First-principles data

Calculations on the ligand transfer F* + Hacac → acac* + HF, which hands acac to a top Zn atom (originally bonded to 5 F) on (110) ZnF<sub>2</sub> (surface unit cell of 1.65 nm²) with r²SCAN+rVV10 yield a Bader charge of the reacting F atom at the transition state of -0.76 e, a Bader charge of the reacting H atom at the transition state of 0.76 e and a Bader charge of the reacting O atom at the transition state of -1.25 e.